Relaxed structures from a DFT study of Si on Hf's site next to Si on Hf's site in HfZrO4 (Pc); polar orthorhombic phase, Hf and Zr in alternate (001) planes

They can include metastable forms, forms that only their symmetry keeps from distorting, and reference structures, such as a clean host or a free molecule. Many lattices were held, and may come from another functional. Learned potentials proposed many of the starting structures, and made any amorphous part.

A supercell with the defect (22 Hf, 96 O, 2 Si and 24 Zr atoms, charge +1, net moment 1 μB), relaxed in HSE06:
144
Lattice="-5.2731 -10.1022 5.0861 -5.25 5.0511 -10.1482 5.2808 -5.0511 -10.1641" pbc="T T T"
Zr -0.025 -1.112 -17.882
O -1.39 0.168 -16.681
O -1.4 -4.876 -16.494
O -0.744 -2.236 -16.167
Si -4.885 -8.584 -15.27
Hf -2.411 -1.149 -15.299
Hf -2.42 -6.178 -15.206
Hf 0.194 -3.839 -15.248
O -1.164 0.164 -14.055
O -3.813 -5.247 -13.951
O -1.183 -4.866 -13.979
O -3.791 -0.17 -13.977
O -4.574 -7.993 -13.65
O -1.925 -7.278 -13.473
O -4.535 -2.862 -13.458
O 0.762 -2.809 -13.516
O -1.883 -2.199 -13.526
Zr -2.705 -8.978 -12.685
Zr -5.424 -6.241 -12.669
Zr -0.179 -6.234 -12.689
Zr -2.783 -3.845 -12.681
Zr -0.135 -1.181 -12.719
Zr -2.778 1.191 -12.713
Zr 2.421 -3.933 -12.573
O 0.891 -4.965 -11.585
O -4.051 -10.272 -11.405
O -1.413 -9.953 -11.371
O -4.121 -5.209 -11.4
O -1.57 -4.932 -11.411
O -3.997 -0.195 -11.415
O -1.398 0.193 -11.436
O 3.354 -5.418 -11.278
O -3.403 -7.859 -11.011
O -0.749 -2.214 -10.957
O -6.002 -7.259 -10.889
O -0.723 -7.269 -10.89
O -3.376 -2.836 -10.889
O -5.997 -2.206 -10.868
O -3.38 2.277 -10.936
O 1.919 -2.843 -10.84
Si 3.157 -6.761 -10.347
Hf -5.06 -8.903 -10.164
Hf -2.413 -1.201 -10.162
Hf -2.441 -11.32 -10.087
Hf 0.185 -8.884 -10.102
Hf -2.507 -6.242 -10.146
Hf -5.107 -3.878 -10.126
Hf 0.125 -3.871 -10.114
Hf -5.002 1.064 -10.12
O 4.493 -4.487 -9.182
O -3.791 -10.236 -8.886
O -1.145 -9.924 -8.866
O -3.851 -5.234 -8.873
O 1.351 -5.141 -8.885
O -6.478 -4.865 -8.851
O -1.259 -4.863 -8.891
O -3.803 -0.206 -8.882
O -6.441 0.208 -8.862
O -1.172 0.159 -8.879
O 3.395 -6.992 -8.718
O -4.515 -7.888 -8.394
O -7.153 -7.264 -8.375
O -1.885 -7.268 -8.395
O 0.696 -2.782 -8.36
O -1.919 -2.192 -8.366
O -4.509 2.185 -8.395
O -1.914 -12.293 -8.298
O 0.771 -7.895 -8.348
O -4.562 -2.868 -8.34
O -7.201 -2.184 -8.326
Zr -0.128 -6.185 -7.659
Zr 2.403 -3.85 -7.672
Zr -0.145 -11.305 -7.61
Zr -2.755 -8.917 -7.585
Zr 2.496 -8.874 -7.611
Zr -5.432 -6.243 -7.599
Zr -2.801 -3.86 -7.601
Zr -5.425 -1.206 -7.577
Zr -0.154 -1.17 -7.566
Zr -2.778 1.15 -7.575
Zr -8.095 -3.842 -7.534
O 1.245 -10.25 -6.353
O -4.043 -10.297 -6.327
O -1.395 -10.011 -6.305
O -4.088 -5.214 -6.312
O 1.221 -5.221 -6.331
O -6.823 -4.947 -6.281
O -1.418 -4.875 -6.335
O -4.066 -0.169 -6.331
O -1.424 0.192 -6.263
O 1.919 -7.879 -5.853
O -0.666 -12.496 -5.804
O -3.338 -7.914 -5.814
O -5.948 -7.289 -5.795
O -0.723 -7.279 -5.839
O -3.371 -2.833 -5.79
O 1.896 -2.847 -5.83
O -6.03 -2.247 -5.814
O -0.734 -2.198 -5.804
O -3.36 2.217 -5.832
O -8.688 -2.804 -5.711
Hf -5.059 -8.957 -5.059
Hf 0.181 -8.917 -5.081
Hf -2.431 -6.245 -5.081
Hf 0.184 -3.855 -5.059
Hf -2.455 -11.312 -5.029
Hf -5.074 -3.865 -5.021
Hf -2.463 -1.188 -5.028
Hf -7.62 -6.339 -4.941
O -3.798 -10.272 -3.795
O -1.164 -9.928 -3.795
O -3.772 -5.243 -3.79
O -6.357 -4.929 -3.752
O -1.172 -4.89 -3.807
O -3.826 -0.181 -3.824
O -8.921 -5.335 -3.728
O -1.195 0.209 -3.676
O -4.521 -7.92 -3.28
O -1.898 -7.251 -3.295
O -4.522 -2.87 -3.263
O 0.717 -2.834 -3.285
O -1.882 -2.222 -3.31
O -1.94 -12.25 -3.238
O -7.089 -7.318 -3.226
Zr -2.746 -3.893 -2.563
Zr -2.778 -8.91 -2.518
Zr -5.349 -6.268 -2.45
Zr -0.146 -6.257 -2.536
Zr -0.189 -1.16 -2.465
O -4.06 -10.265 -1.192
O -1.445 -9.938 -1.24
O -4.039 -5.14 -1.218
O -1.411 -4.904 -1.25
O -3.394 -7.857 -0.752
O -0.708 -2.371 -0.769
O -5.981 -7.257 -0.663
O -3.283 -2.739 -0.705
Hf -2.475 -11.287 0.027
Hf -2.465 -6.23 0.029
Hf -5.099 -8.925 0.071
O -3.798 -5.188 1.293
O -3.837 -10.3 1.383
O -4.521 -7.865 1.764
O -4.537 -9.856 3.917
